Calculated properties

r2SCAN predicts that an O atom (neighbours Zn at 1.97 Å (which has 4 O), Ga at 1.99 Å (5 O), In at 2.13 Å (5 O), Zn at 2.16 Å (5 O)) in non-crystalline InGaZnO4 (quenched structure 2, no defects) (remark: not checked against measurements; a learned potential made the glass) has an initial-state chemical shift of the O 1s binding energy from its mean in the defect-free film of -0.09 eV.